At the HSE06 level, an O atom (bonded to 3 Hf at 2.08 to 2.16 Å; 4.3 Å into the amorphous HfO2 from the SiO2/HfO2 interface nearest the channel's upper face) in a stack of HfO₂/SiO₂ (IL)/Si(001) (remark: one small model of the interface) shows a net charge on O from ground-state IAO population analysis of -0.79 e.
According to RPBE//rev-vdW-DF2, the dissociation of adsorbed BHCl into adsorbed BCl and H on Mo(110) (remark: not checked against measurements) has a reaction energy relative to isolated adsorbed species, without coadsorbate interactions of -0.21 eV.